First-principles data

Rh4Zn3Al (space group P4/mmm) by DFT (r2SCAN) => shear modulus 95 GPa, Young's modulus 247 GPa